optB88-vdW//rev-vdW-DF2 predicts that Al(CH3)3 adsorbed on a (0001) ruthenium surface already carrying 2.5 acetylacetonate groups per square nanometer (1.59 nm² cell, acac: acetylacetonate) (remark: the same calculation in rev-vdW-DF2 missed its lab check on clean surfaces; an adsorbed state may be short-lived; the clean surface's cell may differ in width; it binds differently on the clean surface) has a change in adsorption energy from the clean surface (positive if weaker) of 0.28 eV.
RPBE//rev-vdW-DF2 predicts that CH3 adsorbed on the Rh(111) surface with 1.9 preadsorbed EtCp ligands per nm² (1.57 nm² surface supercell) (remark: the same calculation in rev-vdW-DF2 missed its lab check on clean surfaces; the clean surface's cell may differ in width) has a change in adsorption energy from the clean surface (positive if weaker) of 0.14 eV.